Cu15Ni (P-6m2) by PBEsol+DMFT -> maximum long-time d-shell magnetic moment in the paramagnetic phase 0.110 Bohr magnetons, max. d-shell μ_inst 0.966 Bohr magnetons, quasiparticle mass enhancement factor m*/mb 1.112
Y2TaNbSn2 (P-4m2), +4.5% shear strain between [110] and [001] by DFT (r2SCAN) -> average nearest-neighbour interatomic distance 2.958 Å, shortest Ta–X distance (X in the first shell) 2.915 Å, maximum first-shell bond length around tantalum 3.010 Å
MgTe (P-3m1) by DFT (LDA) -> K0 30 GPa
Al5Cu4Ir (C2/m) by MACE-MPA-0 (machine-learned potential) (remark: without LO-TO splitting) -> ω_max(Γ) 377 cm-1
CrCoFe6Pt2Ni6 (Cm) by DFT-PBEsol (remark: doubtful) -> net magnetic moment μ 1.09 μB per atom
Ag3F7Hf (R3m) by DFT-PBEsol -> E_f -2.17 eV per atom
O2Se (P1) by optB88-vdW -> K0 26 GPa
Rh10HfGe5 (Pm) by PET-OMAD-S (machine-learned potential) -> wavenumber of the lowest-lying optical phonon at the Brillouin zone centre (negative if imaginary) 65.93 cm-1
N6Sr3W2 (I4/mmm) by DFT (r2SCAN) -> average volume per atom 14.9 A^3/atom
HfTiGe2O8 (I-4), +0.8% biaxial strain in the (001) plane by PBEsol+DMFT -> maximum long-time d-shell magnetic moment in the paramagnetic phase 0.025 Bohr magnetons, max. d-shell μ_inst 1.147 Bohr magnetons
AlHf2Zn (Pmmm) by HSE12 -> average volume per atom 18.5 A^3/atom
Mg2Pt3Si (R-3m), using the Mg2Ni3Si cell parameters by hybrid DFT (HSE06) -> DOS within ~0.2 eV of EF 0.193 states/eV per atom